Calculated properties

1. Sc6PS5(10-1) [C2/m, No. 12], Sc6PS5 termination above Sc6PS5: r2SCAN meta-GGA work function Φ 2.78 eV
2. USbTe [P4/nmm], (001) surface, ending in Te over U: r2SCAN+rVV10 surface energy per unit area 0.54 J/m²